First-principles data

β-Be by r²SCAN (remark: doubtful) => D(E) averaged from about 0.2 eV below to about 0.2 eV above E_F 0.119 states/eV per atom
Co2Rh [P-3m1] by SevenNet-l3i5 (machine-learned potential) => cell volume per atom 12.0 Å³ per atom
In5Cl9 [R-3c], (0001) biaxial strain, ε = +1.2% by LAK (remark: doubtful) => hole effective mass m_h* harmonically averaged over directions 2.975 m_0
Zn2Hg4Se3Te3 [Pm], (100) biaxial strain, ε = +1% by PET-OMat-S (machine-learned potential) => E_strain 1.255 meV per atom, average in-plane stress (tensile positive) 0.639 GPa